Computed values

1. MnRh₆Pt (space group Pmmm, no. 47), neutral platinum-on-rhodium antisite (site 2 of 3), 32-atom simulation cell: r²SCAN mean outward shift of the defect site's first shell of neighbours 0.017 Å, largest shift of a host atom 0.020 Å
2. CaCu₂O₃ (space group Pmmn, no. 59), antimony-on-calcium substitution, substituted fraction x = 1/8: HSE (remark: doubtful: the cells may differ in a second way, such as a distortion that only some of them made, so their differences needn't come from the stated change) density of states within about 0.4 eV of the Fermi level 0.130 states/eV per atom